Computed values

N2* → 2 N* on NH-precovered Rh(211) (9.4 NH/nm²), in-plane cell area 1.07 nm²
functional: harmonic transition-state theory on r2SCAN+rVV10//rev-vdW-DF2
remark: the same calculation in rev-vdW-DF2 missed its lab check on clean surfaces' barriers; the layer rearranges into a higher form than its reference, and a lower one may exist; the barrier may be too high, as the path starts above the reactants' lowest state; the slab's lower magnetic state isn't used
log10 of the backward rate constant in site⁻¹ s⁻¹ at 300 °C and unit coverages: 4.3

reaction Mo(CH2CHCH2)Cp(CO)2* + H* → Mo(CH2CHCH2)(CO)2* + CpH* on Mo(321)
functional: harmonic transition-state theory on r2SCAN+rVV10//rev-vdW-DF2
remark: the same calculation in rev-vdW-DF2 missed its lab check on barriers; the barrier may be far too high, as the path may not begin at the reactant's lowest pose; only an estimate, as no saddle converged
log10 of the backward rate constant in site⁻¹ s⁻¹ at 300 °C and unit coverages: -2.5

CH3OH(a) → CH3(a) + OH(a) on Ru(10-15) precovered with 5.9 × 10¹⁴ C2H5/cm², in-plane cell area 1.35 nm²
functional: harmonic transition-state theory on optB88-vdW//rev-vdW-DF2
remark: the same calculation in rev-vdW-DF2 missed its lab check on clean surfaces' barriers; the layer rearranges into a higher form than its reference, and a lower one may exist; the layer rearranges into a lower form than its reference; the layer has a lower arrangement that the search missed; the search may have missed a lower arrangement of the layer
log10 of the backward rate constant in site⁻¹ s⁻¹ at 300 °C and unit coverages: -4.4

dissociation of adsorbed SiH3SiH2SiH2 into adsorbed SiH3SiH2 and SiH2 on Ni/Si-terminated NiSi(010) (lattice parameters b < a < c)
functional: harmonic transition-state theory on r2SCAN+rVV10//rev-vdW-DF2
remark: the same calculation in rev-vdW-DF2 missed its lab check on barriers; the barrier may be far too high, as the path may not begin at the reactant's lowest pose
log10 of the backward rate constant in site⁻¹ s⁻¹ at 300 °C and unit coverages: -1.0